| formula | symmetry | case | functional | result |
|---|---|---|---|---|
| orthorhombic SeSn | No. 63 | - | r2SCAN | CBM effective mass 0.22 mₑ |
| orthorhombic Ge2NiPt | No. 26 | biaxially strained by -0.8% in the (001) plane | WC | DOS near E_F (about ±0.2 eV) 0.294 states/eV per atom |